First-principles data

According to r2SCAN, the (11-20) facet of hexagonal Hf<sub>4</sub>AuC<sub>2</sub>P [P-6m2, no. 187] (5.0 Å film) has a mean nearest-neighbour distance of 2.318 Å, a film thickness measured between the outermost atomic centers of 3.821 Å and a closest atom–atom distance of 2.123 Å. At the rMS-RPBEl level, φ-AgIn<sub>2</sub> shows a mean density of states in a window of roughly ±0.4 eV centred on E<sub>F</sub> of 0.377 states/eV per atom.